We ran PBEsol ΔSCF on r2SCAN+rVV10 geometries on a surface Hf atom (bonded to 6 O, and to F of the adsorbate; 1.9 Å below the adsorbate-free surface's top heavy atom) beside intact adsorbed hexafluoroacetylacetone (enol) on hydroxylated (1̄11) face of monoclinic-phase HfO₂ bearing 2.3 terminal and 2.3 bridging OH groups per square nanometer (areal coverage of 0.76 per square nanometer) (remark: its lab check passed, but had no case like this; at best metastable, as a reacted form is lower; a bond of the surface opens; less sure for a transition metal in a compound) and found that its ΔBE(Hf 4f7/2) vs. the substrate peak is 0.21 eV.